Computed values

| crystal | case | theory | remark | result |
|---|---|---|---|---|
| amorphous mixed oxide of indium, gallium and zinc in the atomic proportions 10:1:1 | O atom (neighbours In at 2.01 Å (which has 6 O), In at 2.10 Å (6 O), In at 2.11 Å (6 O)), pristine, quenched model 7 | LAK ΔSCF on r²SCAN geometries | not checked against measurements; a learned potential made the glass | O 1s XPS binding energy shift vs. the mean over O atoms in the defect-free film -0.85 eV |
| surface-hydroxylated (0001) α-Al2O3 (areal density of bridging OH = 15.3 nm⁻²) | surface O atom (bonded to 2 Al, and to Hf of the adsorbate; accepting an H bond from O; level with the adsorbate-free surface's top heavy atom) beside the adsorbed product of the step O-H* + Hf(NEtMe)4 → O-Hf(NEtMe)3* + HNEtMe, θ = 0.73 nm⁻² | PBEsol ΔSCF on r²SCAN+rVV10 geometries | its lab check passed, but had no case like this; the product may have lower forms | O 1s relative binding energy (substrate line set to zero) -0.75 eV |
| amorphous In-Zn-O with In:Zn = 1:2 | O atom (of a hydroxyl; neighbours Zn at 2.07 Å (which has 4 O), In at 2.17 Å (5 O), Zn at 2.21 Å (4 O); H at 0.974 Å; 0.97 Å from the defect) at an O vacancy holding two H (charge +2; as one H on metal and a hydroxyl; the missing O was bonded to 2 In and 2 Zn; nearest metals In at 2.1 Å, Zn at 2.1 Å, Zn at 2.4 Å, In at 2.8 Å and Zn at 3.0 Å) | LAK ΔSCF on r²SCAN geometries | a learned potential made the glass; without the cell's charged background, about 0.2 eV higher per unit of positive charge | O 1s XPS binding energy shift vs. the mean over O atoms in the defect-free film 1.97 eV |
| α-cristobalite SiO2(101) with 4.9 single silanols per nm² | O atom (in C13H17O4Zr; bonded to 2 O) of the adsorbed product of the step O-Zr(MeCp)2(OMe)* + O3 → O-Zr(MeCp)(OMe)(MeCpO3)* (earlier: Zr(MeCp)2Me(OMe) binds at O-H and loses Me as CH4), coverage 0.61 per nm² | r²SCAN ΔSCF on r²SCAN+rVV10 geometries | not checked against measurements; the product may have lower forms; less sure, as electrons probably drifted into a level that the hole pulls down | O 1s chemical shift relative to O with 2 O neighbors in gas-phase O3 -6.95 eV; screening (final-state) part of the O 1s binding-energy shift vs. O bonded to 2 O in O3(g) -2.62 eV |
| amorphous In-Ga-O with In:Ga = 2:1 | O atom (neighbours Ga at 1.88 Å (which has 4 O), In at 2.06 Å (4 O), In at 2.08 Å (5 O); 2.71 Å from the defect) at an O vacancy holding one H (charge +1; as H on metal; the missing O was bonded to 4 In; nearest metals In at 2.2 Å, In at 2.2 Å, In at 2.5 Å, In at 2.6 Å and Ga at 3.6 Å) | HSE06 ΔSCF on r²SCAN geometries | not checked against measurements; a learned potential made the glass; without the cell's charged background, about 0.2 eV higher per unit of positive charge | O 1s XPS binding energy shift vs. the mean over O atoms in the defect-free film 0.26 eV |
| amorphous In-Zn-O with In:Zn = 2:1 | O atom (neighbours Zn at 1.94 Å (which has 4 O), Zn at 1.95 Å (4 O), In at 2.01 Å (5 O); 2.44 Å from the defect) at an O vacancy holding two H (charge 0; as two H on metals; the missing O was bonded to 1 In and 2 Zn; nearest metals Zn at 2.0 Å, In at 2.1 Å, Zn at 2.3 Å, In at 3.4 Å and In at 3.4 Å) | HSE06 ΔSCF on r²SCAN geometries | not checked against measurements; a learned potential made the glass | O 1s XPS binding energy shift vs. the mean over O atoms in the defect-free film -0.28 eV |
| AlN(0001) surface with three F atoms per four surface Al atoms | O atom (bonded to Mo, and to Al of the surface; one of 2 alike) of intact adsorbed MoO2Cl2, θ = 1.00 nm⁻² | HSE06 ΔSCF on r²SCAN+rVV10 geometries | not checked against measurements; the slab has an unscreened polarization field; a bond of the surface opens | O 1s BE shift (reference: O attached to Mo in MoO2Cl2 vapor) 0.29 eV |
| HfO2 on SiO2/Si(001) | O atom (bonded to 3 Hf at 1.96 to 2.07 Å; 1.5 Å from the defect's centre; 2.2 Å into the amorphous HfO2 from the SiO2/HfO2 interface nearest the channel's upper face) at an O vacancy (charge +2; 1.6 Å into the amorphous HfO2 from the SiO2/HfO2 interface nearest the channel's upper face) in a stack | r²SCAN ΔSCF on HSE06 geometries | atoms' shifts narrowly missed their lab check; one small model of the interface; includes a wider rearrangement of the stack; atoms move off their sites; the defect has rebonded away from its first site; a final state kept from drawing electrons into an empty level; without the defect, a final state kept from drawing electrons into an empty level; not converged with the cell's size | defect-induced shift in the O 1s binding energy of the same atom 0.37 eV |